Calculations on the reaction O-SiH3* + N2H4 → O-SiH2(NHNH2)* + H2 (co-reactant's ligand exchange; following O-H* + SiH3(NiPr2) → O-SiH3* + HNiPr2; the grafted Si is bonded to one O of the surface) on α-cristobalite SiO2(101) with 4.9 single silanols per nm² (1.63 nm² cell) with transition-state theory on r2SCAN+rVV10 (remark: this method missed its lab check on barriers; a higher saddle may lie on the way) yield a log10 of the rate constant of crossing the barrier in s⁻¹ (from the adsorbed state, 400 °C) of 2.4.

With transition-state theory on RPBE//r2SCAN+rVV10, we obtain for the reaction CH2* → CH* + H* (decomposition of an adsorbed fragment; the group's H moves to a surface Si atom that is bonded to its site) bridging neighbouring atoms of two dimers in one row (Si and Si) on otherwise clean Si(001)-2×1 (2.36 nm² cell) (remark: r2SCAN+rVV10 missed its lab check on barriers; a state with two lone dangling bonds may have a lower, spin-polarized form) a log10 of the rate constant of crossing the barrier in s⁻¹ (400 °C) of 0.4, a log10 of the rate constant of crossing the barrier in s⁻¹ (600 °C) of 3.4, a log10 of the rate constant of crossing the barrier in s⁻¹ (800 °C) of 5.3 and a log10 of the rate constant of crossing the barrier in s⁻¹ (1000 °C) of 6.6.